Calculated properties

Within rev-vdW-DF2 on r2SCAN+rVV10 geometries, the reaction Si-C + HBr → Si-Br + H-C of one molecule with one Si-C bond in amorphous SiOCN (hydrogen content 11 at.%, cell composition Si40O40N18C10H14) (at one 2.03 Å bond picked for a low transition state, with the attacked Si bonded to 1 O, 1 N and 2 C, and the leaving C to 4 Si at angles of 99°, 115° and 116° to the bond) (remark: not checked against measurements; the glass is a bond-switching model) is found to have an energy of the molecule beside the bond before it reacts (relative to the free gas and the empty glass) of -0.54 eV.
Within DFT-HSE06, the F_O defect in a-In-Ga-O (In/Ga = 1/5) (at an O site originally bonded to Ga at 1.84 Å, Ga at 1.87 Å, In at 2.09 Å) (remark: a learned potential made the glass; not checked against measurements; one site in one model; includes a lasting rearrangement of the glass) is found to have a reaction energy of filling the O vacancy (negative if favourable) (from ½F2, charge 0 when empty and +1 when filled, Fermi level at the conduction band minimum) of -4.56 eV.
Within HSE06 ΔSCF, an O atom (bonded to 4 Al at 1.75 to 2.22 Å; 3.0 Å from the defect's centre; 2.2 Å into the amorphous Al2O3 from the interface) at an O vacancy (charge +2; 3.0 Å into the amorphous Al2O3 from the interface) in a stack of amorphous ZrO2 film on amorphous Al2O3 (remark: atoms' shifts narrowly missed their lab check; one small model of the interface; includes a wider rearrangement of the stack; includes this model's interface dipole) is found to have a core-level O 1s binding-energy shift (relative to the mean line inside the amorphous ZrO2 without the defect) of 2.06 eV.
Within transition-state theory with Eckart tunneling on PW6B95-D3(BJ)//ωB97X-D3(BJ), the gas-phase oxidative addition Rh(C2H4)2(acac) + HBr -> RhH(C2H4)2(acac)Br (acac = acetylacetonate) (acac: acetylacetonate) (remark: the same calculation in ωB97M-V missed its lab check on rates; part of the path wasn't followed, so the barrier may be higher; may be far slower at low pressure) is found to have a log10 of the rate constant in cm³ molecule⁻¹ s⁻¹ (100 °C, high-pressure limit) of -18.7, a log10 of the rate constant in cm³ molecule⁻¹ s⁻¹ (200 °C, high-pressure limit) of -17.5, a log10 of the rate constant in cm³ molecule⁻¹ s⁻¹ (300 °C, high-pressure limit) of -16.8 and a log10 of the rate constant in cm³ molecule⁻¹ s⁻¹ (400 °C, high-pressure limit) of -16.2.
An O atom (neighbours Ga at 1.81 Å (which has 4 O), Zn at 1.95 Å (4 O), In at 2.05 Å (5 O)) in amorphous In-Ga-Zn oxide (In:Ga:Zn = 1:1:2) (defect-free, quenched sample 6, 1 eV broadening, energy scale calibrated to ZnO's measured peak) was studied in LAK with a full core hole on r2SCAN geometries (remark: such values missed their lab check; a learned potential made the glass), where its onset of the O K-edge absorption (where the cross-section reaches 0.25 Mb) equals 531.81 eV, its centroid of the O K-edge absorption (over 528 to 548 eV) equals 538.93 eV, its peak energy of the O K-edge absorption (1st of 3 peaks) equals 533.1 eV, its peak energy of the O K-edge absorption (2nd of 3 peaks) equals 537.8 eV and its peak energy of the O K-edge absorption (3rd of 3 peaks) equals 540.0 eV.
A Ga atom (bonded to 4 O; to 5 O without the defect; 2.31 Å from the defect) at an O vacancy (charge +2; the missing O was bonded to 3 Ga and 1 Zn; nearest metals Ga at 2.1 Å, Ga at 2.3 Å, Ga at 2.3 Å, Zn at 2.4 Å and Ga at 3.0 Å) in amorphous In-Ga-Zn oxide (In:Ga:Zn = 1:3:2) was studied in DFT-r2SCAN (remark: such values missed their lab check; a learned potential made the glass), where its quadrupole coupling C_Q of ⁷¹Ga equals 14.4 MHz and its field-gradient asymmetry η equals 0.64.
the aqueous cleavage of the Si-O bond of Si(OH)3-OSi(OSiH3)3 (a cluster model of SiO2) by OH⁻ (3 further explicit waters, etchant at 1 mol/L, associative path) was studied in ωB97M-V/SMD//B3LYP-D4 (remark: this method missed its lab check), where its electronic energy of the reactant complex relative to the separated reactants equals -100.8 kJ/mol, its electronic energy of the first transition state relative to the separated reactants (Si-O forms and H transfer) equals -46.3 kJ/mol, its electronic energy of the intermediate relative to the separated reactants (adduct) equals -96.7 kJ/mol, its electronic energy of the second transition state relative to the separated reactants (Si-O breaks) equals -68.7 kJ/mol and its electronic energy of the product complex relative to the separated reactants equals -94.3 kJ/mol.
Within r2SCAN-D4/SMD//B3LYP-D4, the aqueous cleavage of the Si-Cl bond of Si(SiH3)3-Cl (a cluster model of silicon after a halogen's etch) by OH⁻ (2 further explicit waters, etchant at 1 mol/L, direct path with no adduct) (remark: this method missed its lab check) is found to have a Gibbs energy of the reactant complex relative to the separated reactants (25 °C) of 30.6 kJ/mol and a Gibbs energy of the product complex relative to the separated reactants (25 °C) of -84.2 kJ/mol.